First-principles data

Task: estimate the the study of a defect (r2SCAN+rVV10, against HSE06's band edges) result for a Fe interstitial (Feᵢ) in Se₂TeZn₃ in No. 9.
Answer: defect formation energy (DFE) with EF at the center of the band gap, under defect-favoring growth conditions 2.35 eV and interstitial E_f at EF = Eg/2 (elemental chemical potential) 2.35 eV

Q: What does DFT-HSE06 give for Al₄CdP₄Se in No. 160?
A: The theoretical Eg^dir is 3.09 eV.